Calculated properties

Q: What does r²SCAN+SOC give for tetragonal IrV?
A: The density of electronic states g(E) within roughly 0.4 eV on either side of the Fermi level is 1.043 states/eV per atom.

Q: What does r²SCAN-L give for Hf substituting for Ni in B2 NiAl (space group Pm-3m) (1 in 16)?
A: The density of electronic states g(E) within roughly 0.4 eV on either side of the Fermi level is 0.537 states/eV per atom.

Q: What does r2SCAN give for a neutral missing P atom (v_P) in Au₂Ca₂PSb (space group #156) (24-atom cell) (remark: doubtful)?
A: The density of electronic states g(E) within roughly 0.4 eV on either side of the Fermi level is 0.166 states/eV per atom.

Task: estimate the LDA result for a neutral C interstitial in CaY2Cu2Al7 (space group C2/m) (36-atom cell).
Answer: density of electronic states g(E) within roughly 0.4 eV on either side of the Fermi level 0.362 states/eV per atom